First-principles data

rev-vdW-DF2 predicts that Ge4SSe3 (space group Pm) (+2% uniaxial strain along [100]) has an energy relative to the unstrained cell of 0.554 meV/atom and a uniaxial stress, positive in tension of 0.391 GPa.
GFN1-xTB (tight binding) gives W2Mo2S5Se3 (space group Pm) (-2.4% uniaxial strain along [100]) an energy relative to the unstrained cell of 5.485 meV/atom and a uniaxial stress, positive in tension of -4.168 GPa.
r2SCAN+D4 predicts that matlockite-type bismuthyl chloride (-2% uniaxial strain along [001]) has an energy relative to the unstrained cell of 1.210 meV/atom and a uniaxial stress, positive in tension of -0.889 GPa.
DFT-r2SCAN predicts that TiRu3O8 (space group Immm) (+1.6% biaxial strain in the (001) plane, other dimensions held) (remark: doubtful) has an energy relative to the unstrained cell of 10.37 meV/atom.
PET-OMAD-S (machine-learned potential) gives silver aluminum ditelluride (AgAlTe2) (space group I-42d) (+3% uniaxial strain along [100], other dimensions held) an energy relative to the unstrained cell of 5.055 meV/atom and a uniaxial stress, positive in tension of 1.764 GPa.
WC gives rhombohedral BaTiO3 (space group R3m) (+1.6% biaxial strain in the (10-10) plane, other dimensions held) an energy relative to the unstrained cell of 6.180 meV/atom and a mean in-plane stress, positive in tension of 4.488 GPa.
PET-OMat-S (machine-learned potential) predicts that PdMnSbBi (space group P3m1) (+1.5% biaxial strain in the (0001) plane, other dimensions held) has an energy relative to the unstrained cell of 4.218 meV/atom and a mean in-plane stress, positive in tension of 1.926 GPa.
CHGNet 0.3.0 (machine-learned potential) gives InGaSb2 (space group P3m1) (+1% biaxial strain in the (0001) plane) an energy relative to the unstrained cell of 0.617 meV/atom and a mean in-plane stress, positive in tension of 0.322 GPa.
DFT-PBE gives Ta2TiCo9 (space group P-3m1) (+2.4% uniaxial strain along [0001], other dimensions held) (remark: doubtful) an energy relative to the unstrained cell of 9.048 meV/atom.
DFT-r2SCAN gives HgZn3S3Te (space group Cm) (-1.5% uniaxial strain along [001]) an energy relative to the unstrained cell of 0.943 meV/atom and a uniaxial stress, positive in tension of -0.867 GPa.
DFT-PBEsol gives Hf4SnGeSi2O16 (space group P-4m2) (+0.8% uniaxial strain along [001]) an energy relative to the unstrained cell of 0.689 meV/atom and a uniaxial stress, positive in tension of 2.534 GPa.
rigid-ion Morse (force field) predicts that ZrTi3O8 (space group P-4m2) (+3% uniaxial strain along [001]) has an energy relative to the unstrained cell of 5.449 meV/atom and a uniaxial stress, positive in tension of 4.647 GPa.